Simulation summary

At the DFT-r2SCAN level, Co substituting for Cu in BaCuPS4 (I-4) (1 in 4) shows a lattice constant a of 6.816 Å, a lattice constant c of 7.852 Å and a change in volume per atom of -0.821 %.

At the PET-MAD-S 1.6+D3(BJ) (machine-learned potential) level, Cu₄Hg₂Si₂Te₅S₃ (P1) shows an energy of formation of -0.25 eV per atom.

According to SOGGA, a neutral Sb vacancy in Y8Sb3PTe4 (R-3m) (32-atom cell) has a density of states within about 0.4 eV of the Fermi level of 0.456 states/eV per atom.

At the r²SCAN+D3(BJ) level, As substituting for S in In4Se3S (P63mc) (1 in 6) shows a lattice constant a of 4.008 Å, a lattice constant c of 33.18 Å, a mean distance from the doped site to its 3 nearest neighbours of 2.591 Å and a change in volume per atom of 0.165 %.

According to rMS-RPBEl, Sr substituting for Ba in Ba2IrGaN (P4/mmm) (1 in 12) has a density of states within about 0.4 eV of the Fermi level of 0.585 states/eV per atom.

At the DFT-PBEsol level, the (11-20) surface of NiAs-type AlP (P63/mmc) (7.2 Å film) shows a work function of 5.66 eV.

At the r²SCAN+rVV10 level, CsRbCa₂As₂ (P4mm) shows a volume of 35.6 Å³ per atom.

At the r²SCAN+SOC level, Ta₂AuAl (110) (P4mm) (10.1 Å film) shows a theoretical band gap of 0.00 eV.

According to PET-OMat-S+D3(BJ) (machine-learned potential), InGa₄P₄Sb (Imm2) has a bulk modulus of 68 GPa.

According to DFT-HSE06, Bi_{Ge} in alpha-quartz germanium dioxide (1 in 9) has a theoretical widest gap near the Fermi level of 2.278 eV, a theoretical gap between filled and empty levels of 1.351 eV, a net spin moment of the cell of 1 μB and a largest spin moment on one atom of 0.247 μB. Experiment gives undoped GeO2 (hexagonal, quartz type, P3121) a band gap of 6.6 eV.

At the r²SCAN+rVV10 level, a sheet of ZrSe2 (P63mc) (4 layers) shows a hole mass (harmonic mean over directions) of 0.203 m_e.

At the DFT (LDA) level, the (001) surface of Fe4Pt2Pd3 (C2/m) (15.3 Å film) shows a net moment of 1.54 μB per atom.

According to DFT-r2SCAN, RuPt (110) (P4/nmm) (3.8 Å film) has a density of states within about 0.2 eV of the Fermi level of 1.386 states/eV per atom.

At the DFT-PBEsol level, Pb₃SnS₄ (C2/m) shows a volume of 25.1 Å³ per atom.

At the DFT-PBEsol level, Ga_{Sn} in SrIn₂SnO₆ (R3) (1 in 4) shows a net spin moment of the cell of 1 μB and a largest spin moment on one atom of 0.159 μB.

According to DFT-PBEsol, Co₅Ni₂ (001) (C2/m) (5.4 Å film) has a surface energy of 3.03 J/m².

At the WC level, Ag₂S₃ (100) (Fdd2) (12.0 Å film) shows an electron affinity of 4.43 eV.

According to DFT-r2SCAN, Sc₆Sb₅Se (010) (C2/m) (18.3 Å film) has a surface energy of 1.11 J/m².

At the DFT-HSE06 level, the (10-11) surface of Pd2AuBi4 (R-3m) (7.8 Å film) shows a density of states within about 0.2 eV of the Fermi level of 0.249 states/eV per atom.

According to HISS, Y5PdIn4 (P4/mmm) has a theoretical band gap of 0.00 eV.

At the DFT-r2SCAN level, Ca₂LaSe₃ (P3̄m1) shows a lattice constant a of 4.216 Å and a lattice constant c of 10.49 Å.

At the DFT-PBEsol level, Ba_{Rb} in Rb₂PdH₄ (I4/mmm) (1 in 8) (remark: doubtful) shows a net spin moment of the cell of 0.177 μB and a largest spin moment on one atom of 0.009 μB.

According to PET-OMAD-S (machine-learned potential), Sc₆Sn₂Si (P6̄2m) (remark: without LO-TO splitting) has a top optical phonon of 342 cm⁻¹.

At the DFT-HSE06 level, Zr₅AlPb₂ (101) (I4/mcm) (9.9 Å film) shows a density of states within about 0.2 eV of the Fermi level of 0.743 states/eV per atom.

According to DFT-HSE06, Ga_{Hg} in HgGeSe (P3m1) (16.7% Ga) has a density of states within about 0.4 eV of the Fermi level of 0.228 states/eV per atom.

At the vdW-DF2 level, a (100) thin film of Ca₂AgIn (about 10 Å thick ({110} on the underlying cubic axes), with Sr for the outermost Ca) shows a work function of 3.24 eV.

At the PET-MAD-S 1.6 (machine-learned potential) level, defect wurtzite HC₂N₃ shows a volume of 5.7 Å³ per atom.

At the DFT-PBEsol level, a neutral Nb vacancy in RuNbO4 (R-3m) (24-atom cell) shows a density of states within about 0.4 eV of the Fermi level of 0.196 states/eV per atom.

At the HISS level, the (001) surface of YCo2In (Pmma) (21.2 Å film) shows a net moment of 0.85 μB per atom.

At the DFT-PBEsol level, the (010) surface of MnBiS2Cl (Pnma) (7.7 Å film) (remark: not the ground state) shows a surface energy of 0.39 J/m².

At the r²SCAN+SOC level, neutral Hf_{Ga} (next to 4 Ga, 2 Hf and 6 Ti) in HfTi₅Ga₆ (Immm) (36-atom cell, from the pure elements) (remark: doubtful: it includes the strain energy of another functional's geometry) shows a defect formation energy of 1.80 eV.

At the DFT-HSE06 level, Sn₅Ge₅Si₆ (P3m1) shows a theoretical widest gap near the Fermi level of 0.273 eV and a theoretical gap between filled and empty levels of 0.273 eV.